FeCuAl (P4/nmm) was studied in r2SCAN, where its net moment equals 0.76 μB per atom.
Li₂ScMnSe₄ (P2/m) was studied in HSE06, where its net moment equals 0.50 μB per atom.